PBEsol on HSE06 geometries gives interstitial Mn in diamond cubic Si [Fd-3m] (charge 0, spin 3/2, about C3v symmetry, nucleus: Si with 4 Si at 2.34 to 2.42 Å and 1 Mn at 2.43 Å, 2.43 Å from the atom with the most spin, mean of 3 alike) (remark: the isotropic part lacks core polarization) a ²⁹Si isotropic hyperfine coupling constant of 13.1 MHz and an axial spin-dipolar term b of the ²⁹Si A-tensor (A∥ = a_iso + 2b) of 1.79 MHz.
HSE predicts that a C vacancy paired with a N atom occupying a C lattice site (VC–NC) in 3C-SiC (3C polytype, charge 0, spin 1/2, about Cs symmetry, nucleus: Si with 3 C at 1.87 to 1.92 Å and 1 Si at 2.64 Å, with the most spin, mean of 2 alike) (remark: the isotropic part lacks core polarization) has a ²⁹Si isotropic hyperfine coupling constant of -223 MHz and an axial spin-dipolar term b of the ²⁹Si A-tensor (A∥ = a_iso + 2b) of -29.4 MHz.
r2SCAN on HSE06 geometries predicts that a N vacancy paired with a P atom occupying a Si lattice site (VN–PSi) in β-Si3N4 (charge +1, spin 1/2, on the N site with 3 Si at a mean 1.74 Å, about C1 symmetry, nucleus: Si with 4 N at 1.73 Å, 5.89 Å from the atom with the most spin) (remark: this charge is never the stable one; the isotropic part lacks core polarization) has a ²⁹Si isotropic hyperfine coupling constant of -17.7 MHz and an axial spin-dipolar term b of the ²⁹Si A-tensor (A∥ = a_iso + 2b) of -1.64 MHz.
r2SCAN on HSE06 geometries predicts that a Si-on-Hf antisite defect (SiHf) in HfSiO4 [I41/amd] (charge +1, spin 1/2, about C1 symmetry, nucleus: Si with 5 O at 1.74 to 1.87 Å and 1 Si at 2.54 Å, part of the defect, 3.05 Å from the atom with the most spin) (remark: a lower, rearranged state exists; the isotropic part lacks core polarization) has a ²⁹Si isotropic hyperfine coupling constant of 1.25 MHz and an axial spin-dipolar term b of the ²⁹Si A-tensor (A∥ = a_iso + 2b) of -0.31 MHz.
PBEsol on HSE06 geometries gives an O vacancy paired with a N-on-O antisite defect (VO–NO) in sinoite (Si2N2O) (charge 0, spin 1/2, about Cs symmetry, nucleus: Si with 4 N at 1.69 to 1.73 Å, 1.69 Å from the atom with the most spin, mean of 2 alike) (remark: the isotropic part lacks core polarization) a ²⁹Si isotropic hyperfine coupling constant of 25.0 MHz and an axial spin-dipolar term b of the ²⁹Si A-tensor (A∥ = a_iso + 2b) of -1.10 MHz.
PBEsol on HSE06 geometries gives a native O interstitial paired with a Ge atom occupying a Si lattice site (O_i–Ge_Si) in quartz (SiO2) [P3221] (charge -1, spin 1/2, about C1 symmetry, nucleus: Si with 5 O at 1.64 to 1.79 Å, 1.7 Å from the atom with the most spin) (remark: the isotropic part lacks core polarization) a ²⁹Si isotropic hyperfine coupling constant of 34.6 MHz and an axial spin-dipolar term b of the ²⁹Si A-tensor (A∥ = a_iso + 2b) of -1.11 MHz.
r2SCAN on HSE06 geometries predicts that a Si vacancy paired with a B atom occupying a Ge lattice site (VSi–BGe) in zinc-blende SiGe (an ordered alloy, charge -1, spin 1, about C3v symmetry, nucleus: Si with 4 Ge at 2.40 to 2.41 Å, 6.2 Å from the atom with the most spin, mean of 6 alike) (remark: the ground state is unsure; the isotropic part lacks core polarization) has a ²⁹Si isotropic hyperfine coupling constant of -6.62 MHz and an axial spin-dipolar term b of the ²⁹Si A-tensor (A∥ = a_iso + 2b) of -1.20 MHz.